Computed values

formula & symmetry & functional & volume [Å³ per atom] \\
\hline
La4Zn4SiGe3 & C2 & DFT (r2SCAN) & 23 \\